Simulation summary

| Compound | Symmetry | System | Theory | Calculated widest DOS gap near the Fermi level E<sub>F</sub> [eV] | Calculated energy separation between the highest filled and lowest empty states [eV] |
|---|---|---|---|---|---|
| CaTl2O4 | Cmcm | - | TPSSh | 0.706 | 0.706 |
| RbAg3Te2 | P-3m1 | - | HSE06 | 2.596 | 2.596 |
| trigonal Ga<sub>8</sub>P<sub>7</sub>As | P3m1 | - | B3LYP | 2.352 | 2.352 |
| monoclinic SnGeSi<sub>2</sub>O<sub>8</sub> | P2 | bismuth-for-tin substitution, 1 of 4 replaced | optB88-vdW | 1.658 | 0.060 |